{"formula": "Au3LaSi2", "sg": "C2/m, #12", "xc": "r²SCAN", "elastic constant C11 [GPa]": 161, "elastic constant C12 [GPa]": 59.1, "elastic constant C13 [GPa]": 86.2, "elastic constant C22 [GPa]": 142, "elastic constant C23 [GPa]": 71.6, "elastic constant C33 [GPa]": 144}
{"formula": "La3TiBi5", "sg": "P63/mcm", "xc": "r2SCAN+rVV10", "elastic constant C11 [GPa]": 104, "elastic constant C12 [GPa]": 44.9, "elastic constant C13 [GPa]": 31.7, "elastic constant C33 [GPa]": 114, "elastic constant C44 [GPa]": 30.6}
{"formula": "PdRu3Y4", "sg": "P4/mmm, #123", "xc": "r²SCAN", "elastic constant C11 [GPa]": 173, "elastic constant C12 [GPa]": 95.7, "elastic constant C13 [GPa]": 73.4, "elastic constant C33 [GPa]": 192, "elastic constant C44 [GPa]": 38.2, "elastic constant C66 [GPa]": 57.6}
{"formula": "Y5Ge2Sb2", "sg": "Cmce, #64", "xc": "r2SCAN+rVV10", "elastic constant C11 [GPa]": 154, "elastic constant C12 [GPa]": 36.6, "elastic constant C13 [GPa]": 37.2, "elastic constant C22 [GPa]": 132, "elastic constant C23 [GPa]": 28.7, "elastic constant C33 [GPa]": 131}